DFT results

1. SrCo₄O₈ (space group R3̄m): BEEF-vdW density of electronic states g(E) within roughly 0.4 eV on either side of the Fermi level 0.749 states/eV per atom, near-EF spin polarization -49.16 %, maximum atom-resolved spin moment 0.423 μB
2. NbMoSe₂Te₂ (space group P6̄m2), Te-site Bi (Bi_Te), 1 out of 8: r²SCAN+rVV10 (remark: doubtful: the cells may differ in a second way, such as a distortion that only some of them made, so their differences needn't come from the stated change) density of electronic states g(E) within roughly 0.4 eV on either side of the Fermi level 0.558 states/eV per atom
3. Pt6Ni5Al (space group C2/m), (100) surface, 12.9 Å film: PBEsol net magnetization 0.35 Bohr magnetons per atom
4. SnTiO₃, two-dimensional structure: HSE06 calculated largest spacing between adjacent energy levels near the Fermi level 3.338 eV, calculated energy gap between occupied and unoccupied states 3.338 eV
5. Zr₃Se(100) surface (space group I4̄), thickness t = 11.0 Å: r2SCAN density of electronic states g(E) within roughly 0.2 eV on either side of the Fermi level 0.990 states/eV per atom
6. Ta₂Pt(100) surface (space group I4/mcm), thickness t = 12.7 Å: PBEsol density of electronic states g(E) within roughly 0.2 eV on either side of the Fermi level 0.967 states/eV per atom
7. CaPd₄Al₆ (space group P6̄m2), neutral Pd-site vacancy (V_Pd) (9-fold site), 33-atom supercell, elemental reference states: HSE06 (remark: doubtful: it includes the strain energy of another functional's geometry) defect formation enthalpy ΔHf 2.76 eV
8. IrPtSi (space group F-43m), (110) surface, 8.0 Å film: r²SCAN+D3(BJ)-ATM (remark: doubtful: it includes the strain energy of another functional's geometry) surface energy σ 2.47 J/m²
9. Ta₂CrMn₃ (space group R3̄m): optPBE-vdW density of electronic states g(E) within roughly 0.4 eV on either side of the Fermi level 1.215 states/eV per atom, near-EF spin polarization 10.45 %, maximum atom-resolved spin moment 1.197 μB
10. 6R-tantalum diselenide, Ta-site As (As_Ta) (site 2 of 2), 1 out of 8: r²SCAN+D3(BJ) density of electronic states g(E) within roughly 0.4 eV on either side of the Fermi level 0.331 states/eV per atom
11. Cu2HgSiS2Se2 (space group C2), neutral Si-on-Cu antisite, 32-atom cell, from the pure elements: LDA (remark: doubtful: it includes the strain energy of another functional's geometry) defect formation enthalpy ΔHf 2.05 eV
12. KAg₂VO₄ (space group I4̄2m): HSE06 calculated bandgap energy 2.79 eV
13. red lead (space group P4₂/mbc): r²SCAN+rVV10 formation energy from the elements -1.20 eV atom⁻¹ [expt.: formation enthalpy = -171.7 kcal/mol (red lead, 298 K)]
14. Fe₂Sb₂SeS (space group P1̄): r2SCAN formation energy from the elements -0.20 eV atom⁻¹
15. CsHO(100) surface (space group Pnma), thickness t = 8.8 Å: HSE06 electron affinity χ 0.63 eV
16. nickel dioxide (space group R3̄m), two-dimensional structure, 2-layer slab: HSE06+D3 electron affinity χ 6.80 eV
17. Ta6Nb (space group R-3), (10-10) surface, 10.6 Å film: vdW-DF density of electronic states g(E) within roughly 0.2 eV on either side of the Fermi level 1.266 states/eV per atom
18. Sn₂Ge₂S₃Se₅ (space group Pm): PET-MAD-S 1.6+D3(BJ) (machine-learned potential) frequency of the lowest Γ-point optical mode (negative values denote imaginary frequencies) 61.83 1/cm
19. At₂BrCl₅ (space group Cm): PET-MAD-S 1.6+D3(BJ) (machine-learned potential) formation energy from the elements -0.44 eV atom⁻¹
20. Tl₂CdGeS₄(001) surface (space group I4̄2m), thickness t = 16.2 Å: HSE06 calculated bandgap energy 0.30 eV
21. Cs₂SrZn₂S₄(010) surface (space group C2/m), thickness t = 8.1 Å: r2SCAN calculated bandgap energy 2.18 eV
22. diplatinum silicide (space group P31m), Pt-site Nb (Nb_Pt) (4-fold site), 1 out of 18: PBEsol+DMFT largest persistent d-electron local moment in the paramagnet 0.232 μB, maximum equal-time d-shell moment 1.725 μB
23. ZrPtS₃Se (space group P3m1), neutral Pt-site vacancy (V_Pt), 24-atom supercell, elemental reference states: r²SCAN+rVV10 (remark: doubtful: it includes the strain energy of another functional's geometry) defect formation enthalpy ΔHf 3.79 eV
24. ZrNi₂In₅(100) surface (space group I4/mmm), thickness t = 4.3 Å: r2SCAN surface energy σ 1.12 J/m²
25. CrMn₂Si(110) surface (space group P4/mmm), thickness t = 7.9 Å: TASK (remark: doubtful) calculated bandgap energy 0.00 eV
26. Pd6Sn2Te (space group P-62m), Fe substituting for Pd (13-fold site), 1 in 18: r²SCAN+rVV10 (remark: doubtful: it includes the strain energy of another functional's geometry) substitutional energy 1.54 eV
27. ScZr₂Bi(001) surface (space group Cmcm), thickness t = 8.5 Å: r2SCAN vacuum work function 3.67 eV
28. yttrium niobate (space group I4₁/amd): HSE06 ρ 4.694 g/cm³, mean nearest-neighbour (NN) spacing 1.907 Å, cell parameter a 7.233 Å, c 6.649 Å, average bond length from Nb to its 4 closest atoms 1.832 Å [expt.: YNbO4 (β-fergusonite, C2/c): density = 5.57 g/cm³ (calculated from cell)]
29. Cs₃K₃As₂ (space group R3̄m): SCAN calculated bandgap energy 0.00 eV
30. CsCaHCl₂ (space group P4/mmm): AFQMC atomization energy per atom 3.475 eV atom⁻¹
31. Bi₃InSb₂Te₉, neutral Te-site vacancy (V_Te) (site 2 of 9) in a sheet, 30-atom supercell, elemental reference states: SevenNet-l3i5 (machine-learned potential) defect formation enthalpy ΔHf 0.62 eV
32. Ag₂SnBiTe₄ (space group P2/m): r2SCAN cell parameter a 7.443 Å, lattice parameter b 4.342 Å, c 7.547 Å